First-principles data

TaS2, two-dimensional structure, two monolayers in the same orientation, sulfur above sulfur by PBE+D3(BJ) → density of states within about 0.2 eV of the Fermi level 0.746 states/eV per atom, binding energy of the two layers 0.364 J/m²